According to PET-OMat-S (machine-learned potential), Sr4MgTe5 [No. 139] has a ΔEf of -1.5 eV per atom.

According to HSE06, VNb2Mo5 [I4/mmm] has a ΔEf of -0.1 eV per atom.

According to HSE06, YScCS [P-3m1] has a ΔEf of -1.5 eV per atom.

According to PBEsol, SnGe2SSeTe [Cm] has a ΔEf of -0.2 eV per atom.

At the vdW-DF3-opt1 level, TiWN2 [No. 187] (remark: doubtful: it includes the strain energy of another functional's geometry) shows a ΔEf of -1.1 eV per atom.

At the SevenNet-l3i5 (machine-learned potential) level, HfPdCuGe2 [I-4m2] shows a ΔEf of -0.4 eV per atom.

At the HSE06 level, YCo2SiSb [No. 107] (remark: doubtful) shows a ΔEf of -0.6 eV per atom.

At the OFR2 level, ZrNiAgAl [P-6m2] (remark: doubtful: it includes the strain energy of another functional's geometry) shows a ΔEf of -0.4 eV per atom.

According to r²SCAN, InGe2 [No. 12] has a ΔEf of 0.4 eV per atom.

According to MACE-MPA-0+D3(BJ) (machine-learned potential), HgMgZnS2Se [Pm] has a ΔEf of -0.8 eV per atom.

According to AM05, FeAu3 [No. 59] (remark: doubtful: it includes the strain energy of another functional's geometry) has a ΔEf of 0.1 eV per atom.

At the PBEsol level, Ba2CaZn3O3S3 [No. 146] shows a ΔEf of -1.8 eV per atom.

At the r²SCAN level, ordered Ir2PdIn0.5Ga2.5 [No. 139] shows a ΔEf of -0.4 eV per atom.

At the r²SCAN level, ordered Cd0.25Zn0.75O [No. 115] shows a ΔEf of -1.5 eV per atom.

According to PBEsol, CrCo3Ni [Cm] (remark: doubtful) has a ΔEf of 0.0 eV per atom.

At the LDA level, TaTi3C4 [No. 221] (remark: doubtful: it includes the strain energy of another functional's geometry) shows a ΔEf of -1.0 eV per atom.

At the LDA level, Ag2GeTeO6 [No. 146] (remark: doubtful: it includes the strain energy of another functional's geometry) shows a ΔEf of -1.2 eV per atom.

According to PET-MAD-S 1.6 (machine-learned potential), Sn2HfGeN4 [Cm] has a ΔEf of -0.4 eV per atom.

According to LDA, BaHfN2 [No. 122] (remark: doubtful: it includes the strain energy of another functional's geometry) has a ΔEf of -1.6 eV per atom.

According to HSE06, Rb2Cs2OBr2 [No. 139] has a ΔEf of -1.5 eV per atom.

At the PBEsol level, ordered In0.4Ga0.2Al0.4N [No. 8] shows a ΔEf of -0.7 eV per atom.

According to r²SCAN, Y2TiNiCu2Al3 [No. 38] has a ΔEf of -0.5 eV per atom.

At the rSCAN level, epsilon-tungsten semicarbide shows a ΔEf of 0.0 eV per atom. Measurements on W2C (hexagonal) find a formation enthalpy of -26.4 kJ/mol (298 K).

According to HSE06, Sn2CGe [No. 42] (remark: doubtful: it includes the strain energy of another functional's geometry) has a ΔEf of 0.6 eV per atom.

At the r²SCAN level, NaMg2InSe3S [No. 8] shows a ΔEf of -1.3 eV per atom.

At the optB88-vdW level, AlTaPt2 [Pmm2] (remark: doubtful: it includes the strain energy of another functional's geometry) shows a ΔEf of -0.7 eV per atom.

At the PBEsol level, Ta2Al3Pb [No. 69] shows a ΔEf of 0.2 eV per atom.

According to RPA@r2SCAN, Au2AgZn [P4/mmm] has a ΔEf of -0.2 eV per atom.

At the PBEsol+D3 level, LaAuZn2Ga [I4mm] (remark: doubtful: it includes the strain energy of another functional's geometry) shows a ΔEf of -0.5 eV per atom.

According to HSE06, CsK2Cl3 [No. 164] has a ΔEf of -2.1 eV per atom.

According to LAK, Pt3SiGe [No. 63] (remark: doubtful: it includes the strain energy of another functional's geometry) has a ΔEf of -0.5 eV per atom.

At the HSE06 level, InB3N3P [No. 160] shows a ΔEf of -0.1 eV per atom.